Computed values

Task: estimate the r²SCAN result for orthorhombic SrScB3O7 (Cmme, No. 67).
Answer: D_calc 4.00 g/cm³, E_hull (compound itself excluded from the hull) 30 meV atom⁻¹ and cohesive energy 6.73 eV/atom

Q: What does r²SCAN+rVV10 give for hexagonal K3Sb (0001) (P6_3/mmc, No. 194)?
A: The VBM depth below vacuum is 2.41 eV.
When K3Sb (phase not stated) is measured, the ionisation energy is 2.6 eV (film, photoelectric threshold energy, photoemission threshold).

Task: estimate the r²SCAN result for rhombohedral Tl2BaCr2O8 (R-3m, No. 166).
Answer: net spin moment 0.00 μB per atom

Q: What does r²SCAN give for monoclinic Rb2ScInO4 (P2/m, No. 10)?
A: The hydrogenic donor binding energy is 34.08 meV, the effective Bohr radius of a hydrogenic donor is 14.7 Å and the effective static dielectric constant seen by a point charge is 14.3.

Q: What does GGA-PBEsol give for NaSiBO4 (I-4)?
A: The net spin moment is 0.00 μB per atom.

Task: estimate the r²SCAN result for hexagonal Ag3Hg3Sn4O12 (0001) (P-62m, No. 189) (differently terminated).
Answer: surface formation energy 1.71 J/m^2

Task: estimate the r²SCAN result for trigonal RbAl(SO4)2 (P-3m1, No. 164).
Answer: average volume per atom 14.4 Å³ per atom

Q: What does r²SCAN give for orthorhombic YCoSi2 (Cmcm, No. 63)?
A: The net spin moment is 0.00 μB per atom.

Task: estimate the r²SCAN+rVV10 result for tetragonal CsLaRh4As4 (P4/mmm, No. 123).
Answer: D_calc 7.68 g/cm³, E_hull (compound itself excluded from the hull) 60 meV atom⁻¹, cohesive energy 4.89 eV/atom and density of states at the Fermi level 0.45 per eV per atom

Task: estimate the r²SCAN result for tetragonal LaB2C2 (P4/mbm, No. 127).
Answer: D_calc 5.27 g/cm³, E_hull (compound itself excluded from the hull) -94 meV atom⁻¹, cohesive energy 6.83 eV/atom and density of states at the Fermi level 0.18 per eV per atom

Task: estimate the the study of doping limits (r²SCAN+rVV10, against HSE06's band edges) result for rhombohedral LuBN2 (R-3m, No. 166).
Answer: p-type Fermi level limit above E_v 0.43 eV and n-type Fermi-level pinning position below the conduction band edge -0.06 eV

Task: estimate the VASP (PBE, rigid bands) result for CH3|Ge2Si2|H at +2.7% strain with 8×10¹² holes per cm².
Answer: electric-field-induced change in E_g 86 meV and gate-stack CET 1.78 nm

Task: estimate the r²SCAN result for tetragonal LaPtSi3 (I4mm, No. 107).
Answer: E_form -0.88 eV/atom

Task: estimate the r²SCANh result for cubic YPtSb (F-43m, No. 216).
Answer: E_form -1.44 eV/atom

Q: What does band alignment in G0W0 (on r²SCAN's bands) give for orthorhombic PdS6Cl2 (010) (Cmce, No. 64)?
A: The ionisation energy of the most stable surface (G₀W₀) is 7.62 eV and the EA (G0W0) is 5.63 eV.

Q: What does HSE give for monoclinic Cs2Zn3O4 (C2/c, No. 15)?
A: The calculated E_g^dir is 3.46 eV.

Q: What does VASP (PBEsol with hybrid band edges) give for ZnTe containing 10^17 As atoms/cm³, grown at 800 °C and anion richness 0 (0 = anion-poor, 1 = anion-rich)?
A: The log10 hole carrier concentration (cm-3) is 16.96, the log10 of the compensating charge density in cm⁻³ is 14.67, the log₁₀ of the solute saturation concentration in cm⁻³ is 19.23 and the dopant supersaturation is -0.932 eV.

Q: What does RPBE against the same mixture give for tetragonal YNbSi (P4/nmm, No. 129) (compare: mixture)?
A: The RPBE reaction energy for formation from the competing phases is -24 meV atom⁻¹.

Q: What does HSE (33% exact exchange) defect energies with mass action give for CuGaSe2–CuInSe2 alloy (10% CuInSe2) doped with Zn to 10^15 cm⁻³, grown at 580 °C, anion share 1, copper share 0.8 and a hydrogen partial pressure of 10^0 bar, with a post-growth anneal at 350 °C?
A: The log10 hole carrier concentration (cm-3) is 18.64, the log10 of the compensating charge density in cm⁻³ is 15.35 and the dopant supersaturation is -0.920 eV.

Q: What does r²SCAN+rVV10 give for tetragonal RbNbO3 (P4mm, No. 99)?
A: The D_calc is 5.54 g/cm³, the E_hull (compound itself excluded from the hull) is -56 meV atom⁻¹ and the cohesive energy is 5.99 eV/atom.

Task: estimate the HSE result for rhombohedral Ca2AlNbO6 (R-3, No. 148).
Answer: calculated E_g^dir 5.15 eV

Q: What does r²SCAN give for interstitial H in AcAl2 (P4/nmm)?
A: The binding energy E_b of one inserted H atom is 0.91 eV, the V(host + one H atom) − V(host) is -0.1 Å^3 and the total magnetic moment of the cell with one extra H atom relative to the pristine cell is -1.07 μ_B.

Q: What does VASP (PBEsol, Makov-Payne) give for the isolated Sn center in HfO2:Sn for Δμ(O) = −4 eV (remark: Fermi level 2 eV below the conduction edge)?
A: The ΔE_form is 2.47 eV.

Q: What does r²SCAN give for Ca5Pd2Ge (Cmcm)?
A: The net spin moment is 0.00 μB per atom.